HSE06 run on Y2BC2 (I4/mmm) finished: HSE06 bulk modulus = 121 GPa, HSE06 shear modulus G = 42 GPa, modulus of elasticity (HSE06) = 113 GPa
HSE06 run on Nb2BS MAX phase finished: HSE06 bulk modulus = 203 GPa, HSE06 shear modulus G = 135 GPa, modulus of elasticity (HSE06) = 331 GPa
HSE06 run on Ba3Ir4Ga4 (I-43m) finished: HSE06 bulk modulus = 96 GPa, HSE06 shear modulus G = 37 GPa, modulus of elasticity (HSE06) = 97.6 GPa
HSE06+D3 run on CuBe2GaTe4 (I-4) finished: HSE06 bulk modulus = 64 GPa, HSE06 shear modulus G = 37 GPa, modulus of elasticity (HSE06) = 92 GPa, Debye sound velocity vD = 2.782 km s⁻¹, smallest directional shear modulus = 24.7 GPa
HSE06 run on anilite Cu7S4 finished: HSE06 bulk modulus = 80 GPa, HSE06 shear modulus G = 19 GPa, modulus of elasticity (HSE06) = 54 GPa
HSE06 run on Cu2HgSiSeS3 (Cm) finished: HSE06 bulk modulus = 70 GPa, HSE06 shear modulus G = 29 GPa, modulus of elasticity (HSE06) = 77.5 GPa
HSE06 run on NaZn2InTe4 (I-42m) finished: HSE06 bulk modulus = 36 GPa, HSE06 shear modulus G = 13 GPa, modulus of elasticity (HSE06) = 34 GPa
HSE06 run on CuGeSiP3 (Cm) finished: HSE06 bulk modulus = 97 GPa, HSE06 shear modulus G = 61 GPa, modulus of elasticity (HSE06) = 150 GPa
HSE06 run on Ca2PbSiN4 (I-42m) finished: HSE06 bulk modulus = 120.8 GPa, HSE06 shear modulus G = 29 GPa, modulus of elasticity (HSE06) = 82 GPa
HSE06 run on antiperovskite Sr3SbN finished: HSE06 bulk modulus = 49.5 GPa, HSE06 shear modulus G = 41 GPa, modulus of elasticity (HSE06) = 97 GPa